DFT results

YP5 (P21/m) (at 600 K) was studied in DFT (r2SCAN), where its median mean free path (MFP) of heat-conducting phonons equals 26 nm, its median heat-carrier speed equals 3.2 km s⁻¹ and its median lifetime of the phonons responsible for heat conduction equals 7.6 ps.